DFT results

With HSE06, we obtain for a neutral v_Ta center (next to 2 Au and 12 Ta) in Ta3Au2 in I4/mmm, #139 (25-atom supercell) a DOS near E_F (about ±0.4 eV) of 0.452 states/eV per atom.
Calculations on SrAgIn2 in Cmcm with PBEsol yield a DOS near E_F (about ±0.4 eV) of 0.388 states/eV per atom.
With optB88-vdW, we obtain for L11 PtCu in R-3m a DOS near E_F (about ±0.4 eV) of 0.577 states/eV per atom.
With LDA, we obtain for Mg12InSn3 in P4/mmm, #123 a DOS near E_F (about ±0.4 eV) of 0.361 states/eV per atom.
Calculations on LaCoIr in Imma, #74 with rSCAN yield a DOS near E_F (about ±0.4 eV) of 1.137 states/eV per atom.
Calculations on a neutral v_Ga center (site 1 of 3) in Ba2Pd3Ga4Sn in C222, #21 (30-atom supercell) with HSE06 yield a DOS near E_F (about ±0.4 eV) of 0.426 states/eV per atom.
With PBEsol, we obtain for Mg2Ag2BiSb in Imma, #74 a DOS near E_F (about ±0.4 eV) of 0.204 states/eV per atom and an ω_max(Γ) of the simulation cell of 207.1 cm-1.
With optB86b-vdW, we obtain for a neutral v_Sr center in Sr3Ni4Ge4 in I-43m, #217 (33-atom supercell) a DOS near E_F (about ±0.4 eV) of 0.616 states/eV per atom.
With PBEsol, we obtain for a Zn_In center in RhPdCuIn in F-43m, #216 (with 25% zinc) (remark: doubtful) a DOS near E_F (about ±0.4 eV) of 0.554 states/eV per atom.
With TM, we obtain for Ni4Ag3In3 in P-3m1 a DOS near E_F (about ±0.4 eV) of 0.587 states/eV per atom.
With r²SCAN, we obtain for a Fe_V center in paramontroseite VO2 (1/8 substitution) a DOS near E_F (about ±0.4 eV) of 0.462 states/eV per atom, a degree of spin polarisation around E_F of 45.75 %, a total spin moment per cell of 10.96 Bohr magnetons and a maximum spin magnetic moment on a single atom of 3.928 Bohr magnetons.
With r²SCAN, we obtain for a neutral v_Zn center (next to 2 Hf and 10 Zn) in HfZn8 in I4/mmm, #139 (27-atom supercell) a DOS near E_F (about ±0.4 eV) of 0.328 states/eV per atom.
Calculations on ZrRhP in Pnma with HSE06 yield a DOS near E_F (about ±0.4 eV) of 0.155 states/eV per atom.
With r²SCAN, we obtain for HfPdNiAl in P-6m2, #187 a DOS near E_F (about ±0.4 eV) of 0.514 states/eV per atom.
Calculations on NpAsS in P4/nmm, #129 with v2-sregTM yield a DOS near E_F (about ±0.4 eV) of 0.891 states/eV per atom, a degree of spin polarisation around E_F of 69.23 % and a maximum spin magnetic moment on a single atom of 3.482 Bohr magnetons.
Calculations on Ag7Cu2In3 in Pm with vdW-DF2 yield a DOS near E_F (about ±0.4 eV) of 0.292 states/eV per atom.